Relaxed structures from a DFT study of interstitial O near the interface of orthorhombic Hf0.5Zr0.5O2(100) on amorphous SiO2

They can include metastable forms and reference structures, such as a clean host or a free molecule. Learned potentials proposed many of the starting structures, and made any amorphous part.

A periodic cell (Hf25O175Si37Zr25, charge -2), relaxed in r2SCAN:
262
Lattice="11.3069 0 0 0.0483 11.343 0 0 0 25.8547" pbc="T T T"
O 11.188 10.299 0.047
O 2.877 6.037 0.102
O 6.702 1.109 0.184
O 4.962 7.689 0.246
O 9.279 1.892 0.28
O 0.358 6.794 0.281
O 7.281 8.865 0.295
O 2.449 10.945 0.331
O 4.859 4.128 0.417
Zr 2.432 1.868 0.915
Zr 9.118 4.123 0.941
Hf 1.11 4.994 0.93
Hf 3.554 9.307 1
Zr 11.292 8.615 1.167
Zr 4.631 5.871 1.265
Zr 6.827 10.726 1.261
Hf 10.462 0.628 1.43
Hf 5.909 2.798 1.367
Hf 8.24 7.396 1.391
O 8.79 10.755 1.747
O 4.249 1.606 1.78
O 10.924 3.696 1.827
O 6.595 6.191 1.842
O 1.866 8.462 1.851
O 7.69 3.335 2.439
O 2.032 3.422 2.446
O 5.327 10.101 2.398
O 0.933 1.101 2.466
O 9.917 7.937 2.546
O 3.193 5.6 2.631
O 8.9 5.618 2.586
O 4.16 7.934 2.648
O 11.034 10.246 2.684
O 6.48 1.043 2.756
O 0.699 6.152 2.928
O 5.287 4.038 3.023
O 7.494 8.653 2.987
O 3.006 10.743 3.031
O 9.783 1.634 3.111
Zr 4.587 0.523 3.616
Zr 0.268 2.864 3.612
Zr 7.058 5.131 3.647
Zr 2.425 7.353 3.605
Zr 9.266 9.707 3.715
Hf 7.947 1.829 4.022
Hf 3.426 4.097 4.01
Hf 10.309 6.314 4.012
Hf 5.649 8.606 3.952
Hf 1.252 10.903 3.976
O 3.492 2.006 4.46
O 10.336 4.254 4.517
O 5.814 6.543 4.46
O 1.24 8.806 4.488
O 8.09 11.111 4.522
O 0.505 1.298 5.04
O 5.067 10.352 5.028
O 7.295 3.573 5.067
O 2.754 5.832 5.11
O 9.575 8.102 5.053
O 1.679 3.572 5.24
O 8.471 5.842 5.222
O 6.183 1.311 5.342
O 3.941 8.1 5.256
O 10.714 10.397 5.275
O 4.678 4.265 5.721
O 0.187 6.532 5.72
O 6.959 8.82 5.677
O 2.474 11.096 5.718
O 9.167 2.027 5.765
Zr 2.308 1.818 6.294
Zr 9.111 4.097 6.306
Zr 4.575 6.362 6.283
Zr 0.076 8.645 6.275
Zr 6.855 10.904 6.293
Hf 10.371 0.646 6.619
Hf 8.123 7.438 6.594
Hf 3.653 9.694 6.613
Hf 5.86 2.896 6.668
Hf 1.366 5.149 6.665
O 6.434 6.235 7.103
O 1.929 8.567 7.126
O 4.138 1.749 7.188
O 10.952 3.986 7.173
O 8.686 10.841 7.168
O 0.831 1.141 7.611
O 9.895 7.965 7.643
O 7.628 3.446 7.728
O 3.146 5.673 7.694
O 5.404 10.248 7.657
O 11.041 10.232 7.836
O 8.783 5.702 7.856
O 4.282 7.994 7.86
O 6.532 1.175 7.981
O 1.991 3.409 7.957
O 7.515 8.572 8.323
O 9.771 1.765 8.431
O 5.237 3.96 8.427
O 0.751 6.277 8.352
O 3.063 10.824 8.382
Zr 6.944 5.233 8.932
Zr 2.508 7.45 8.896
Zr 9.218 9.753 8.898
Zr 4.75 0.662 8.977
Zr 0.18 2.897 8.977
Hf 10.212 6.436 9.2
Hf 1.222 10.841 9.165
Hf 5.703 8.718 9.295
Hf 7.935 1.944 9.364
Hf 3.426 4.05 9.374
O 5.694 6.624 9.677
O 1.197 8.78 9.652
O 10.318 4.368 9.842
O 8.265 11.287 9.949
O 3.526 1.98 10.003
O 0.632 1.229 10.129
O 9.608 8.17 10.239
O 5.163 10.478 10.248
O 2.717 5.837 10.264
O 7.31 3.718 10.423
O 8.416 5.989 10.421
O 10.707 10.404 10.375
O 3.893 8.221 10.538
O 6.186 1.475 10.631
O 1.616 3.553 10.678
O 7.029 8.962 10.936
O 4.674 4.322 11.043
O 11.299 6.554 11.043
O 2.249 10.847 11.142
O 9.167 2.218 11.157
Zr 9.046 4.295 11.537
Zr 4.44 6.421 11.463
Zr 0.132 8.687 11.475
Zr 2.178 1.567 11.566
Hf 10.022 0.433 11.699
Zr 6.748 10.975 11.683
Hf 1.214 5.273 11.9
Hf 8.238 7.575 11.86
Hf 5.91 3.062 12.131
O 6.377 6.405 12.15
O 1.838 8.221 12.274
Hf 3.344 9.52 12.349
O 0.287 1.498 12.628
O 10.868 3.986 12.565
O 8.473 11.129 12.584
O 2.998 5.82 12.852
O 9.883 8.213 12.892
O 3.486 0.978 12.986
O 8.768 5.825 13.028
O 10.98 10.341 12.955
O 6.082 1.275 13.143
O 5.185 10.38 13.075
O 7.453 3.827 13.237
O 4.607 7.762 13.191
O 1.881 3.257 13.381
Si 0.255 2.858 13.502
O 4.534 3.469 13.548
O 7.279 8.313 13.53
Si 6.101 7.257 13.578
Si 4.811 0.48 13.805
O 0.801 5.861 13.812
Si 10.33 9.302 14.053
Si 7.806 5.162 14.194
O 2.694 9.865 14.185
Si 3.204 3.528 14.434
Si 2.281 6.142 14.361
O 6.466 6.036 14.612
O 0.316 8.71 14.795
O 10.891 2.589 14.889
O 9.183 9.642 15.122
O 2.929 4.918 15.201
O 2.544 7.469 15.208
Si 1.862 8.951 15.229
O 4.787 0.559 15.419
O 3.062 2.385 15.539
O 8.651 4.957 15.534
O 0.445 0.283 15.917
Si 11.113 1.733 16.29
O 9.448 7.367 16.334
Si 4.281 1.776 16.415
O 5.443 2.897 16.572
Si 9.167 8.953 16.631
Si 9.441 5.791 16.722
O 1.771 9.557 16.729
O 9.689 1.427 16.918
O 10.891 5.113 16.92
O 0.703 2.757 17.17
Si 0.518 10.525 17.163
O 10.46 9.632 17.337
O 7.757 9.138 17.431
O 7.819 2.917 17.792
O 3.711 1.412 17.883
Si 6.32 3.359 17.89
Si 11.241 3.926 18.019
O 6.238 4.983 18.109
O 8.754 5.652 18.152
O 0.615 0.106 18.449
Si 9.053 1.89 18.384
O 7.939 0.663 18.734
O 9.98 3.288 18.726
Si 7.012 8.9 18.915
Si 7.387 5.76 18.975
O 0.928 4.552 19.116
O 5.582 2.685 19.164
O 7.171 7.319 19.175
O 5.373 9.019 19.201
Si 4.234 1.844 19.377
O 9.973 1.061 19.655
O 1.226 7.112 19.674
O 7.638 9.863 19.994
Si 8.672 11.21 20.03
Si 11.315 11.154 19.974
O 4.556 0.48 20.143
O 1.084 9.814 20.081
Si 1.24 5.606 20.264
O 3.278 2.728 20.379
O 7.52 5.08 20.438
O 9.996 10.244 20.372
Si 1.558 8.427 20.599
O 3.174 8.456 20.674
Si 4.743 8.744 20.683
O 2.695 5.245 20.879
O 0.684 0.679 21.192
O 5.099 4.404 21.218
O 8.046 0.63 21.386
Si 3.567 3.996 21.379
O 5.429 7.446 21.399
O 0.239 5.585 21.563
Si 4.595 0.144 21.721
Si 6.63 4.559 21.671
O 5.017 9.928 21.776
O 7.24 3.149 22.144
O 0.864 8.094 22.057
O 3.139 0.44 22.329
Si 7.234 1.544 22.36
Si 1.558 0.719 22.502
O 5.685 1.057 22.505
Si 0.423 6.696 22.733
O 6.566 5.654 22.892
Si 5.593 6.955 22.915
O 3.332 3.745 22.989
O 1.361 2.176 23.213
O 1.635 6.327 23.749
O 4.175 6.684 23.662
O 10.393 6.72 23.654
O 1.156 10.97 23.656
O 8.016 1.392 23.801
O 6.304 8.131 23.812
Si 2.516 2.894 24.096
Si 2.858 6.969 24.588
O 3.343 1.802 24.958
O 2.71 8.497 25.126
Si 10.203 6.442 25.24
Si 1.122 11.137 25.231
Si 7.896 1.928 25.271
Si 5.925 8.68 25.253
O 1.885 3.619 25.487
O 10.697 4.799 25.532
O 5.245 10.115 25.602
O 7.425 3.434 25.659
O 0.587 1.256 25.801
O 8.653 5.902 25.815
O 9.691 7.989 25.84

A periodic cell (Hf25O175Si37Zr25, charge -1, net moment 1 μB), relaxed in r2SCAN:
262
Lattice="11.3069 0 0 0.0483 11.343 0 0 0 25.8547" pbc="T T T"
O 9.693 7.992 0.01
O 2.874 6.013 0.099
O 11.197 10.267 0.073
O 6.725 1.091 0.17
O 4.968 7.665 0.237
O 9.299 1.897 0.302
O 0.362 6.79 0.281
O 7.28 8.856 0.272
O 4.864 4.117 0.407
O 2.458 10.933 0.397
Zr 2.423 1.85 0.95
Zr 9.115 4.134 0.942
Hf 1.102 4.981 0.917
Hf 3.573 9.303 1.04
Zr 11.298 8.591 1.205
Zr 4.634 5.853 1.27
Zr 6.831 10.712 1.267
Hf 10.464 0.613 1.438
Hf 5.911 2.788 1.363
Hf 8.232 7.398 1.396
O 8.794 10.749 1.748
O 4.253 1.603 1.788
O 10.922 3.706 1.823
O 6.593 6.187 1.845
O 1.878 8.455 1.868
O 7.688 3.332 2.435
O 2.028 3.419 2.441
O 5.321 10.098 2.401
O 0.932 1.096 2.47
O 3.191 5.596 2.635
O 8.897 5.616 2.582
O 9.903 7.933 2.564
O 4.169 7.923 2.655
O 11.034 10.239 2.7
O 6.486 1.035 2.75
O 0.694 6.161 2.924
O 5.284 4.037 3.012
O 7.484 8.668 2.975
O 9.787 1.632 3.113
O 3.012 10.738 3.054
Zr 4.595 0.524 3.626
Zr 0.261 2.864 3.614
Zr 7.057 5.127 3.648
Zr 2.426 7.346 3.613
Zr 9.264 9.706 3.726
Hf 7.949 1.828 4.021
Hf 3.426 4.094 4.011
Hf 10.307 6.312 4.015
Hf 5.65 8.604 3.96
Hf 1.254 10.898 3.989
O 3.491 2.004 4.46
O 10.331 4.252 4.513
O 5.817 6.542 4.464
O 1.241 8.803 4.496
O 8.089 11.113 4.527
O 0.505 1.298 5.041
O 5.067 10.35 5.036
O 7.293 3.57 5.065
O 2.755 5.827 5.114
O 9.573 8.102 5.061
O 1.676 3.572 5.233
O 8.468 5.841 5.22
O 6.179 1.31 5.34
O 3.941 8.098 5.261
O 10.712 10.395 5.281
O 4.679 4.264 5.719
O 0.186 6.53 5.719
O 6.963 8.822 5.676
O 2.47 11.095 5.729
O 9.165 2.027 5.765
Zr 2.307 1.819 6.294
Zr 9.107 4.096 6.304
Zr 4.575 6.36 6.284
Zr 0.076 8.644 6.277
Zr 6.854 10.905 6.296
Hf 10.368 0.647 6.619
Hf 8.124 7.438 6.594
Hf 3.654 9.694 6.617
Hf 5.857 2.894 6.668
Hf 1.367 5.148 6.662
O 6.431 6.238 7.106
O 1.931 8.568 7.129
O 4.139 1.747 7.189
O 10.953 3.985 7.166
O 8.682 10.844 7.174
O 0.828 1.143 7.609
O 9.893 7.966 7.645
O 7.625 3.447 7.728
O 3.147 5.672 7.699
O 5.406 10.248 7.667
O 8.782 5.703 7.848
O 11.04 10.231 7.834
O 1.996 3.407 7.945
O 4.283 7.995 7.865
O 6.531 1.174 7.987
O 0.753 6.277 8.348
O 7.513 8.573 8.329
O 9.766 1.765 8.431
O 5.236 3.964 8.43
O 3.066 10.825 8.386
Zr 6.941 5.237 8.925
Zr 2.509 7.452 8.891
Zr 9.216 9.755 8.896
Zr 4.749 0.659 8.977
Zr 0.179 2.902 8.966
Hf 10.212 6.44 9.189
Hf 1.219 10.842 9.155
Hf 5.7 8.724 9.3
Hf 7.933 1.947 9.364
Hf 3.422 4.059 9.364
O 1.202 8.783 9.649
O 5.691 6.625 9.685
O 10.302 4.373 9.823
O 3.527 1.986 9.999
O 8.278 11.294 9.97
O 0.633 1.23 10.12
O 9.606 8.173 10.237
O 2.723 5.845 10.269
O 5.158 10.483 10.266
O 7.298 3.722 10.422
O 8.408 5.998 10.41
O 10.71 10.403 10.37
O 3.893 8.228 10.549
O 6.186 1.477 10.646
O 1.601 3.565 10.642
O 7.025 8.97 10.944
O 11.308 6.563 11.027
O 4.656 4.319 11.062
O 2.25 10.849 11.138
O 9.164 2.226 11.154
Zr 2.178 1.569 11.538
Zr 9.041 4.302 11.513
Zr 4.446 6.431 11.466
Zr 0.139 8.689 11.46
Hf 10.003 0.433 11.683
Zr 6.741 10.98 11.701
Hf 8.239 7.58 11.846
Hf 1.23 5.288 11.877
Hf 5.899 3.066 12.13
O 6.381 6.406 12.161
O 1.839 8.237 12.287
Hf 3.349 9.533 12.349
O 10.869 4.009 12.523
O 0.275 1.501 12.616
O 8.47 11.136 12.601
O 3.005 5.833 12.859
O 9.89 8.21 12.88
O 10.982 10.349 12.949
O 3.474 0.986 12.98
O 8.776 5.831 13.01
O 5.177 10.401 13.115
O 6.084 1.287 13.158
O 7.446 3.833 13.235
O 4.615 7.774 13.2
O 1.892 3.29 13.292
Si 0.275 2.886 13.434
O 7.29 8.32 13.53
O 4.526 3.437 13.589
Si 6.109 7.268 13.582
Si 4.797 0.516 13.813
O 0.794 5.871 13.795
Si 10.332 9.303 14.029
Si 7.812 5.17 14.168
O 2.689 9.875 14.197
Si 3.161 3.521 14.414
Si 2.269 6.146 14.354
O 6.488 6.05 14.624
O 0.3 8.716 14.808
O 11.007 2.68 14.871
O 9.179 9.62 15.104
O 2.887 4.903 15.197
O 2.526 7.467 15.22
Si 1.852 8.953 15.222
O 4.752 0.668 15.434
O 2.866 2.354 15.495
O 8.685 4.956 15.497
O 0.334 0.273 15.937
Si 11.055 1.751 16.209
Si 4.095 1.825 16.407
O 9.466 7.349 16.389
O 9.509 1.575 16.613
O 5.062 3.133 16.573
Si 9.157 8.941 16.602
Si 9.402 5.771 16.726
O 1.742 9.574 16.724
O 10.818 5.049 17.038
Si 0.482 10.51 17.173
O 0.562 2.663 17.269
O 7.493 3.007 17.389
O 7.723 9.132 17.36
O 10.4 9.656 17.363
Si 6.046 3.542 17.803
O 3.651 1.38 17.903
Si 8.726 2.118 17.923
Si 11.101 3.828 18.096
O 8.624 5.569 18.107
O 6.094 5.127 18.171
O 0.582 0.104 18.462
O 8.17 0.866 18.74
O 9.745 3.146 18.675
Si 7.069 8.953 18.878
Si 7.33 5.826 19.007
O 5.533 2.716 19.092
O 5.443 9.027 19.186
O 0.702 4.344 19.305
O 7.32 7.399 19.255
Si 4.224 1.814 19.384
O 1.315 6.909 19.641
O 0.869 9.481 19.752
O 7.742 10.026 19.824
Si 0.178 10.991 20.002
Si 8.701 0.008 20.068
O 10.228 0.927 20.128
O 4.652 0.494 20.176
Si 1.189 5.459 20.337
O 3.272 2.646 20.419
O 7.464 5.088 20.434
Si 1.573 8.285 20.48
O 10.024 10.308 20.547
O 3.164 8.582 20.558
Si 4.757 8.751 20.645
O 2.651 5.107 20.908
O 1.119 0.253 21.154
O 5.088 4.33 21.246
O 7.99 0.715 21.343
Si 3.562 3.904 21.432
O 5.348 7.414 21.366
O 0.199 5.563 21.626
Si 6.607 4.573 21.698
O 5.13 9.906 21.733
Si 4.718 0.127 21.758
O 0.898 8.06 21.963
O 7.278 3.202 22.198
Si 7.278 1.604 22.413
O 3.323 0.368 22.488
Si 1.733 0.561 22.57
O 5.758 1.065 22.567
Si 0.42 6.72 22.747
O 6.536 5.689 22.885
Si 5.547 6.977 22.906
O 3.33 3.688 23.032
O 1.412 2.05 23.158
O 4.143 6.689 23.651
O 10.392 6.789 23.661
O 1.247 10.864 23.715
O 8.103 1.406 23.808
O 1.627 6.362 23.755
O 6.257 8.166 23.779
Si 2.494 2.824 24.115
Si 2.851 6.978 24.614
O 3.328 1.758 24.99
Si 10.198 6.457 25.246
O 2.714 8.5 25.154
Si 5.913 8.676 25.25
Si 7.926 1.922 25.288
Si 1.147 11.091 25.282
O 1.843 3.58 25.467
O 10.687 4.809 25.511
O 5.236 10.107 25.615
O 7.434 3.425 25.653
O 0.592 1.22 25.796
O 8.646 5.91 25.808

A periodic cell (Hf25O175Si37Zr25, charge -1, net moment 1 μB), relaxed in r2SCAN:
262
Lattice="11.3069 0 0 0.0483 11.343 0 0 0 25.8547" pbc="T T T"
O 9.693 7.993 0.013
O 2.864 6.011 0.091
O 11.215 10.255 0.092
O 6.737 1.084 0.165
O 4.974 7.665 0.236
O 9.309 1.901 0.316
O 0.36 6.787 0.269
O 7.282 8.856 0.256
O 4.866 4.118 0.408
O 2.477 10.948 0.426
Zr 2.428 1.859 0.949
Zr 9.112 4.14 0.944
Hf 1.093 4.975 0.898
Hf 3.583 9.311 1.058
Zr 11.302 8.575 1.217
Zr 4.632 5.856 1.263
Zr 6.836 10.707 1.268
Hf 10.471 0.607 1.443
Hf 5.913 2.786 1.362
Hf 8.226 7.401 1.393
O 8.799 10.747 1.748
O 4.255 1.604 1.79
O 10.92 3.716 1.824
O 6.589 6.186 1.846
O 1.883 8.46 1.874
O 7.689 3.332 2.433
O 2.028 3.426 2.432
O 5.321 10.102 2.403
O 0.936 1.098 2.476
O 3.199 5.6 2.638
O 8.894 5.619 2.582
O 9.894 7.933 2.567
O 6.491 1.034 2.748
O 4.174 7.924 2.658
O 11.035 10.236 2.71
O 0.693 6.177 2.92
O 5.287 4.03 3.015
O 7.479 8.678 2.967
O 9.79 1.632 3.116
O 3.018 10.734 3.068
Zr 4.6 0.527 3.629
Zr 0.263 2.866 3.612
Zr 7.055 5.127 3.648
Zr 2.427 7.347 3.615
Zr 9.264 9.707 3.729
Hf 7.952 1.829 4.021
Hf 3.428 4.096 4.01
Hf 10.306 6.312 4.015
Hf 5.651 8.606 3.964
Hf 1.256 10.899 3.994
O 3.489 2.005 4.46
O 10.332 4.253 4.513
O 5.82 6.544 4.468
O 1.244 8.803 4.502
O 8.09 11.115 4.528
O 0.505 1.301 5.044
O 5.069 10.352 5.039
O 7.295 3.57 5.066
O 2.756 5.828 5.116
O 9.574 8.102 5.062
O 1.676 3.574 5.23
O 8.468 5.842 5.222
O 6.179 1.311 5.338
O 3.943 8.099 5.264
O 10.713 10.396 5.285
O 4.681 4.264 5.719
O 0.186 6.53 5.72
O 6.968 8.824 5.675
O 2.469 11.096 5.737
O 9.165 2.028 5.767
Zr 2.307 1.821 6.295
Zr 9.108 4.097 6.305
Zr 4.576 6.361 6.287
Zr 0.078 8.644 6.28
Zr 6.855 10.906 6.296
Hf 10.369 0.648 6.621
Hf 8.125 7.438 6.596
Hf 3.654 9.694 6.62
Hf 5.859 2.895 6.668
Hf 1.368 5.148 6.662
O 6.432 6.239 7.108
O 1.931 8.568 7.133
O 4.14 1.747 7.188
O 10.954 3.984 7.166
O 8.683 10.845 7.176
O 0.829 1.144 7.612
O 9.894 7.967 7.648
O 7.626 3.447 7.729
O 3.148 5.673 7.7
O 5.408 10.248 7.667
O 8.784 5.703 7.849
O 11.04 10.232 7.838
O 1.998 3.407 7.944
O 4.284 7.995 7.868
O 6.533 1.175 7.987
O 7.514 8.573 8.33
O 9.767 1.765 8.434
O 5.237 3.964 8.43
O 0.754 6.277 8.35
O 3.068 10.824 8.39
Zr 6.944 5.237 8.926
Zr 2.509 7.452 8.894
Zr 9.217 9.756 8.899
Zr 4.75 0.659 8.977
Zr 0.181 2.902 8.966
Hf 10.212 6.441 9.191
Hf 1.221 10.841 9.158
Hf 5.702 8.723 9.3
Hf 7.934 1.947 9.366
Hf 3.424 4.058 9.365
O 5.693 6.624 9.687
O 1.201 8.782 9.654
O 10.303 4.372 9.823
O 3.528 1.985 9.996
O 8.277 11.293 9.971
O 0.635 1.23 10.121
O 9.606 8.175 10.241
O 2.725 5.844 10.27
O 5.161 10.482 10.264
O 7.301 3.723 10.426
O 8.41 5.998 10.412
O 10.711 10.404 10.374
O 6.187 1.477 10.648
O 1.602 3.565 10.64
O 3.894 8.226 10.55
O 7.025 8.968 10.946
O 11.305 6.563 11.03
O 4.658 4.315 11.064
O 2.253 10.848 11.14
O 9.165 2.226 11.157
Zr 2.182 1.568 11.537
Zr 9.045 4.302 11.515
Zr 4.449 6.426 11.467
Zr 0.136 8.689 11.467
Hf 10.006 0.434 11.687
Zr 6.742 10.98 11.7
Hf 8.239 7.581 11.85
Hf 1.232 5.289 11.875
Hf 5.906 3.065 12.136
O 6.384 6.401 12.164
O 1.837 8.23 12.286
Hf 3.349 9.526 12.344
O 10.875 4.009 12.52
O 0.28 1.502 12.616
O 8.47 11.136 12.602
O 3.007 5.83 12.859
O 9.884 8.216 12.888
O 3.479 0.994 12.98
O 8.781 5.832 13.014
O 10.979 10.352 12.957
O 5.175 10.398 13.108
O 6.085 1.284 13.163
O 7.454 3.832 13.245
O 4.616 7.77 13.2
O 1.902 3.289 13.288
Si 0.284 2.889 13.431
O 7.288 8.319 13.534
O 4.537 3.442 13.595
Si 6.109 7.265 13.583
Si 4.797 0.51 13.811
O 0.796 5.867 13.794
Si 10.327 9.309 14.039
Si 7.819 5.173 14.174
O 2.687 9.872 14.188
Si 3.168 3.52 14.414
Si 2.271 6.142 14.354
O 6.491 6.049 14.628
O 0.297 8.717 14.812
O 11.023 2.689 14.87
O 9.172 9.63 15.117
O 2.89 4.901 15.199
O 2.528 7.465 15.214
Si 1.853 8.951 15.218
O 4.747 0.645 15.433
O 2.879 2.353 15.494
O 8.691 4.974 15.509
O 0.38 0.284 15.929
Si 11.104 1.76 16.209
Si 4.098 1.806 16.407
O 9.458 7.379 16.414
O 9.56 1.577 16.623
O 5.091 3.092 16.576
Si 9.174 8.974 16.626
Si 9.414 5.796 16.732
O 1.762 9.568 16.719
O 10.844 5.1 17.03
Si 0.524 10.526 17.182
O 0.598 2.704 17.252
O 7.505 2.92 17.443
O 7.748 9.17 17.424
O 10.421 9.702 17.355
Si 6.062 3.489 17.817
O 3.645 1.368 17.903
Si 8.808 2.121 17.943
Si 11.14 3.871 18.077
O 8.632 5.584 18.11
O 6.112 5.078 18.161
O 0.679 0.159 18.431
O 9.768 3.22 18.64
O 8.361 0.827 18.772
Si 7.011 8.915 18.887
Si 7.329 5.796 19.003
O 5.525 2.683 19.11
O 5.387 9.001 19.16
O 0.742 4.375 19.286
O 7.273 7.371 19.255
Si 4.195 1.806 19.39
O 1.298 6.941 19.626
O 0.769 9.499 19.678
O 7.617 9.979 19.922
Si 0.27 11.124 19.997
Si 8.622 11.247 20.083
O 4.616 0.49 20.195
O 10.774 1.293 20.28
Si 1.207 5.494 20.325
O 3.243 2.656 20.408
O 7.457 5.067 20.434
Si 1.5 8.344 20.441
O 10.036 10.56 20.361
O 3.099 8.633 20.541
Si 4.691 8.748 20.628
O 2.679 5.144 20.883
O 1.417 11.335 21.177
O 8.128 0.821 21.319
O 5.088 4.289 21.268
Si 3.544 3.913 21.422
O 5.276 7.406 21.351
O 0.221 5.579 21.618
Si 6.601 4.575 21.709
O 5.115 9.887 21.712
Si 4.745 0.115 21.77
O 0.829 8.103 21.929
O 7.292 3.226 22.243
Si 7.343 1.628 22.418
O 5.86 1.01 22.521
O 3.425 0.406 22.608
Si 1.818 0.491 22.6
Si 0.403 6.755 22.727
O 6.523 5.717 22.867
Si 5.518 6.992 22.893
O 3.275 3.702 23.016
O 1.423 1.983 23.145
O 1.615 6.425 23.738
O 4.134 6.689 23.663
O 10.376 6.792 23.651
O 8.149 1.403 23.815
O 6.231 8.188 23.759
O 1.307 10.815 23.751
Si 2.469 2.81 24.1
Si 2.841 6.995 24.619
O 3.337 1.788 24.999
Si 10.19 6.461 25.237
O 2.723 8.513 25.172
Si 5.908 8.681 25.242
Si 7.942 1.918 25.296
Si 1.168 11.076 25.306
O 1.808 3.577 25.442
O 10.675 4.811 25.503
O 7.439 3.42 25.649
O 5.237 10.112 25.621
O 0.599 1.208 25.798
O 8.637 5.915 25.804
